Simulation summary

formula & functional & remark & Schottky barrier to the conduction band [eV] & Schottky barrier to the valence band [eV] \\
\hline
Al(100) contact to PbI$_2$(0001) & r2SCAN+rVV10 with HSE06 band edges & this method failed a lab check: a barrier's change between two metals on one substrate & -0.112 & 2.31 \\